DFT results

Q: What does r2SCAN meta-GGA give for Al_Y-Hf_Y in cubic Y2O3 (charge -1, on the Y site with 6 O at 2.25 to 2.33 Å and the Y site with 6 O at 2.28 Å, atom: Al with 2 O at 1.77 to 1.79 Å, part of the defect)?
A: The Al Bader charge q (ground state) is 1.15 e.

Task: estimate the RPBE on r²SCAN geometries result for K substituting for W in amorphous Ta40W35Si25 (averaged over sites) (remark: not checked against measurements; a learned potential made the glass; only 2 sites gave a value).
Answer: substitutional formation energy referenced to bulk K and bulk W 5.81 eV

Task: estimate the r2SCAN meta-GGA result for an O atom (bonded to 1 In and 2 Ga; 3.48 Å from the defect) at an O vacancy (charge 0; the missing O was bonded to 2 In, 1 Ga and 1 Zn; nearest metals Zn at 1.4 Å, In at 1.8 Å, In at 2.3 Å, Ga at 2.7 Å and Ga at 3.8 Å) in In-Ga-Zn oxide (amorphous, 2:3:1 metal atomic ratio) (remark: such values missed their lab check; a learned potential made the glass).
Answer: NQCC C_Q for ¹⁷O 3.81 MHz and asymmetry parameter of the nuclear quadrupole interaction 0.65

Task: estimate the rev-vdW-DF2 result for monolayer H-MoTe2 on a polar monolayer of CuGaP2Se6 (√3×√3 on 1×1 cells, rotated by 30°, the polar layer strained to fit, the polar layer's dipole away from H-MoTe2, which lies on its side without the Cu) (remark: not checked against measurements; the polarity is only the starting one, as the polar layer doesn't keep both).
Answer: valence band offset (H-MoTe2's edge minus the polar layer's) -0.058 eV, valence band edge of H-MoTe2 relative to the vacuum below the polar layer -5.059 eV, conduction band offset (H-MoTe2's edge minus the polar layer's) 0.463 eV and conduction band edge of H-MoTe2 relative to the vacuum below the polar layer -3.900 eV